Computed values

When Ru deposition on an Ru(10-11) substrate by thermal ALD with sequential exposures to RuO4 and then HCOOH (doses: 10 Pa for 2 s then 100 Pa for 10 s, with 5 s purges) is calculated with a mean-field microkinetic model on optB88-vdW//rev-vdW-DF2 (worse than guessing on published processes) (remark: this model missed its lab check; self-limited growth), the net Ru GPC at 300 °C is 2.0 atoms/nm² and the net Ru GPC at 400 °C is 3.2 atoms/nm².